Compound, Case, Theory, Remark, Result
"decomposition Mo(CO)₂* → Mo(CO)* + CO* on MoSi₂(110) (tetragonal, Mo/Si-terminated)", -, RPBE//rev-vdW-DF2, this method puts whole depositions too far uphill, reaction energy (each species adsorbed separately) 0.43 eV
the reaction PtI* → Pt* + I* on Pt(111), -, RPBE//rev-vdW-DF2, this method puts whole depositions too far uphill, reaction energy (each species adsorbed separately) 0.24 eV
splitting of CHNH₂* into NH₂* + CH* on the mixed aluminum/ruthenium-terminated RuAl(110) surface, -, optB88-vdW//rev-vdW-DF2, not checked against measurements, reaction energy (each species adsorbed separately) -0.63 eV
reaction Hf(CH3O)(MeCp)2(CH3)* → Hf(CH3O)(MeCp)(CH3)* + (MeCp)* on Si-terminated HfSi(210) (axes b < c < a), -, optB88-vdW//rev-vdW-DF2, this method puts whole depositions too far uphill, reaction energy (each species adsorbed separately) -1.06 eV
reaction AlH(iPr-amd)* → Al(iPr-amd)* + H* on Al/Cu-terminated η2-CuAl(001) (axes b < c < a), "iPr-amd: N,N'-diisopropylacetamidinate", rev-vdW-DF2, this method puts whole depositions too far uphill, reaction energy (each species adsorbed separately) 0.71 eV
reaction Al(N(CH3)2)2(CH3)* → Al(N(CH3)2)(CH3)* + N(CH3)2* on Al-terminated D023-ZrAl3(110), -, rev-vdW-DF2, this method puts whole depositions too far uphill, reaction energy (each species adsorbed separately) -0.36 eV
BH₃* + Br* → BH₂* + HBr* on W(110), -, rev-vdW-DF2, not checked against measurements, reaction energy (each species adsorbed separately) 2.28 eV
reaction Ir(EtCp)(cod)* + O* → Ir(cyclo[CH2CH2CHCHCH2CHCHCH])(EtCp)* + OH* on Ir(100), "cod: 1,5-cyclooctadiene", RPBE//rev-vdW-DF2, "this method puts whole depositions too far uphill; an adsorbate's ring lies on the surface, and has nearly left its metal", reaction energy (each species adsorbed separately) -1.62 eV
SiCl₂CH₃* dissociation into CH₃* + SiCl₂* on ScSi(010) with a mixed Sc/Si termination (c < a < b), -, r2SCAN+rVV10//rev-vdW-DF2, not checked against measurements, reaction energy (each species adsorbed separately) 0.26 eV
reaction Ni(tmeda)(C2H5)Cl* + H* → Ni(tmeda)Cl* + C2H6* on Al-terminated Ni2Al3(10-11), tmeda: tetramethylethylenediamine, optB88-vdW//rev-vdW-DF2, this method puts whole depositions too far uphill; a bond is so stretched that an adsorbate may be little more than its pieces; a pose with a barely broken bond is lower, reaction energy (each species adsorbed separately) -1.19 eV
reaction Cu(cyclo[CH2CH2CHCHCH2CHCHCH])* → Cu* + cyclo[CH2CH2CHCHCH2CHCHCH]* on Al/Cu-terminated θ-CuAl2(101), -, r2SCAN+rVV10//rev-vdW-DF2, this method puts whole depositions too far uphill, reaction energy (each species adsorbed separately) 0.03 eV
reaction Si3H8* → SiH3SiHSiH3* + H* on Si-terminated CoSi2(111) precovered with 2.7 Me-amd per nm², "1.49 nm² cell, Me-amd: N,N'-dimethylacetamidinate", RPBE//rev-vdW-DF2, not checked against measurements; the layer rearranges into a lower form than its reference; the layer has a lower arrangement that the search missed, reaction energy (each species adsorbed separately) 0.89 eV
MoO₂Br₂* + Si* → MoO₂Br* + SiBr* on Si-terminated Mo₃Si(110) with a Si precoverage of 17.7 per nm², surface cell area 1.35 nm², optB88-vdW//rev-vdW-DF2, this method puts whole depositions too far uphill; the surface itself rearranges; an adsorbed state may be short-lived; the search may have missed a lower arrangement of the layer, reaction energy (each species adsorbed separately) -0.59 eV
"hydroxylated α-cristobalite SiO₂(101) (single silanols, 4.9 OH/nm²)", "reaction Mg-O-H* + SiH3(NiPr2) → Mg-O-SiH3* + HNiPr2 (next cycle's ligand exchange; following O-H* + MgCp2 → O-Mg(C5H5)* + CpH and then O-Mg(C5H5)* + H2O → O-Mg(OH)* + CpH; the grafted Mg is bonded to two O and one OH of the surface), 1.63 nm² supercell", RPBE//r2SCAN+rVV10, not checked against measurements; the by-product is still bonded; the reference surface relaxed to a lower form; the starting fragment isn't quite the equation's; the surface rearranged as it relaxed, "reaction energy (from the separated reactants to the adsorbed products, before desorption) 0.35 eV; desorption energy of the gaseous product -0.95 eV"
Ta(110) whose terrace holds 4.9 Cl atoms per nm², "etch step *TaOCl2 + *Cl → TaOCl3(g) (the Ta is an adatom, and takes Cl from the terrace), 1.23 nm² surface cell", r2SCAN+rVV10, not checked against measurements, "reaction energy (to the separated products) 4.67 eV; reaction energy (to the adsorbed products, before desorption) 0.40 eV; desorption energy of the gaseous product 4.27 eV"
Si(001)-(2×1) with all other surface sites capped by H, "reaction Al(CH3)3(g) → Al(CH3)2* + CH3* (dissociative adsorption) at neighbouring atoms of two dimers in one row (bare Si and bare Si), 2.36 nm² surface cell", r2SCAN+rVV10, not checked against measurements, reaction energy (from the separated reactants to the product) -2.73 eV
bare monoclinic HfO2(-111), "reaction Zr(NMe2)4 → Zr(NMe2)3* + NMe2* (dissociative adsorption), 1.31 nm² cell", r2SCAN+rVV10, not checked against measurements; other bonds change too, reaction energy (from the separated reactants to the product) -3.34 eV
the reaction Si2H6* → 2 SiH3* on Ni/Si-terminated NiSi(111) precovered with 1.9 acac per nm², "1.54 nm² cell, acac: acetylacetonate", rev-vdW-DF2, not checked against measurements, reaction energy (each species adsorbed separately) -1.16 eV
Rh(CH₂CHCH₂)(CO)₂* + O* → Rh(CO)₂* + CH₂CH(CH₂)O* on Rh(100), -, r2SCAN+rVV10//rev-vdW-DF2, this method puts whole depositions too far uphill, reaction energy (each species adsorbed separately) 0.34 eV
the reaction Mo(N(CH3)2)2N* → Mo(N(CH3)2)2* + N* on Mo/N-terminated β-Mo2N(001), -, rev-vdW-DF2, this method puts whole depositions too far uphill, reaction energy (each species adsorbed separately) 0.22 eV
clean (010) face of beta-Ga₂O₃, "etch step *OH + *OH → *O + H2O(g) (H2O forming from OH and a neighbouring OH; once the site has reacted with 2 HF), 1.37 nm² surface cell", HSE06-D3(BJ)//r2SCAN+rVV10, "not checked against measurements; other bonds change too; the initial surface may have a lower form; the surface is metastable, as it has a lower form", "reaction energy (to the separated products, at the best site found) 2.48 eV"
reaction Ti(N(CH3)2)2Cl2* + SiH3* → Ti(N(CH3)2)2Cl* + SiH3Cl* on Si/Ti-terminated C54-TiSi2(131) (axes a < b < c), -, r2SCAN+rVV10//rev-vdW-DF2, this method puts whole depositions too far uphill, reaction energy (each species adsorbed separately) 0.34 eV
β-Si₃N₄(0001) with surface densities of 6.0 NH₂/nm² and 6.0 NH/nm², "etch step (*N)2TiF2 + HF(g) + H2O(g) → (*N)TiF3 + *NH + H2O(g) (HF breaking the Ti-N back bond, with H2O as the proton's relay; once the site has reacted with 1 HF; Ti in place of the reacting Si atom; the site also has a dative bond to *NH2), 1.50 nm² surface cell", ωB97M-V//r2SCAN+rVV10, not checked against measurements; other bonds change too, "reaction energy (from the separated reactants to the separated products, at the best site found) -1.62 eV"
reaction Ni(acac)* → Ni* + acac* on Al-terminated NiAl(100), acac: acetylacetonate, RPBE//rev-vdW-DF2, this method puts whole depositions too far uphill, reaction energy (each species adsorbed separately) -0.31 eV
amorphous GeS2, "reaction S-S + CH3OH → S-OCH3 + H-S of one molecule with one S-S bond, at one 2.06 Å bond picked as typical, with the attacked S bonded to 1 S and 1 Ge, and the leaving S to 2 S at an angle of 107° to the bond", r2SCAN+rVV10, this method missed its lab check on reaction energies; a learned potential made the glass, "reaction energy (from the free gas and the empty glass, negative if favourable) 0.66 eV"
"a-Si₂N₂O slab carrying 1.7 NH₂, 3.4 OH and 3.4 NH per nm² of surface", "etch step (*NH)(*O)SiF2 + HF(g) + H2O(g) → (*NH)SiF3 + *OH + H2O(g) (HF breaking the Si-O back bond, with H2O as the proton's relay; once the site has reacted with 1 HF), the Si atom with initial neighbours F 1.58 Å, F 1.60 Å, O 1.62 Å, N 1.68 Å, cleaving its 1.62 Å bond, 1.18 nm² slab cell", r2SCAN+rVV10, "not checked against measurements; its edge-sharing tetrahedra may be unusually reactive; one patch of a glass that a learned potential made; one site of one small amorphous model; the surface is metastable, as it has a lower form", "reaction energy (from the separated reactants to the separated products) -0.33 eV; reaction energy (from the separated reactants to the adsorbed products, before desorption) -0.93 eV"
otherwise pristine GaP(110) surface, "reaction CH3* + H* → CH4(g) (recombinative desorption) at two bonded surface atoms (Ga-CH3 and P-H), 1.25 nm² supercell", HSE06-D3(BJ)//r2SCAN+rVV10, not checked against measurements, "reaction energy (to the separated products) 0.24 eV; reaction energy (to the adsorbed products, before desorption) 0.01 eV; desorption energy of the gaseous product 0.23 eV"
glassy La₂Si₂O₇, "reaction La-O + CH3OH → La-OCH3 + H-O of one molecule with one La-O bond, one La–O bond (2.36 Å, chosen for a low saddle-point energy), La under attack 6-fold coordinated by O, leaving O shared by 1 Si and 2 La at 101° and 165° to the bond", rev-vdW-DF2 on r2SCAN+rVV10 geometries, the same calculation in r2SCAN+rVV10 missed its lab check on reaction energies; a learned potential made the glass; other bonds change too; the search is unsure in glasses with a metal, "reaction energy (from the free gas and the empty glass, negative if favourable) -0.50 eV"
SiH₂F₂* → SiH₂F* + F* on Si/Ti-terminated Ti₅Si₃(0001), -, r2SCAN+rVV10//rev-vdW-DF2, "not checked against measurements; run without spin, with rev-vdW-DF2's change with spin added; the program warned about an electronic state", reaction energy (each species adsorbed separately) -1.01 eV
(10-10)-oriented AlN with one Al–OH bond per surface Al and one N–H bond per surface N, "etch step *Al + *NH + HCl(g) + H2O(g) → *Al-Cl + *NH-H + H2O(g) (HCl splitting its H-Cl bond over Al and NH, with H2O as the proton's relay), 0.93 nm² surface cell", rev-vdW-DF2//r2SCAN+rVV10, "not checked against measurements; other bonds change too; the surface is metastable, as it has a lower form", "reaction energy (from the separated reactants to the separated products, at the best site found) 1.16 eV"
"Ge(110), with one H on each top Ge atom", "etch step (*Ge)(*GeH)2GeCl + Cl2(g) → (*GeH)2GeCl2 + *GeCl (Cl2 breaking the Ge-Ge back bond), 1.36 nm² cell", rev-vdW-DF2//r2SCAN+rVV10, not checked against measurements, reaction energy (from the separated reactants to the product) -2.06 eV
reaction HfHCpN* → HfH(Cp)* + N* on Hf/N-terminated HfN(100), -, rev-vdW-DF2, this method puts whole depositions too far uphill, reaction energy (each species adsorbed separately) 2.53 eV